Simulation summary

Crystal, Space group, Case, Functional, Remark, Result
monoclinic Al2 As1 In3 N3 P1, "Pm, No. 6", -, r2SCAN meta-GGA, "doubtful: the cells may differ in a second way, such as a distortion that only some of them made, so their differences needn't come from the stated change", density 5.025 g/cm³; lattice constant a 6.598 Å; lattice constant b 3.731 Å; lattice constant c 14.68 Å; β of the conventional cell 91.57 °
Ta3VN3, Fmm2, -, BEEF-vdW, doubtful: it includes the strain energy of another functional's geometry, energy of mixing from V4N3 and Ta4N3 in the I4/mmm structure 2.147 meV/atom
monoclinic ordered Sn0.5Ge0.5, "Cm, No. 8", "neutral missing Ge atom (next to 1 Ge and 3 Sn), 36-atom cell", r2SCAN+SOC, -, density of states within about 0.4 eV of the Fermi level 0.211 states/eV per atom
tetragonal Ga1 Mn2 Mo1, "P4/mmm, No. 123", "(110) face, 4.2 Å film", TM, doubtful, work function 4.70 eV